When Sc2TiC2 (space group #12) is calculated with r2SCAN meta-GGA, the mean bond length between the Ti site and its 3 nearest neighbours is 2.079 Å.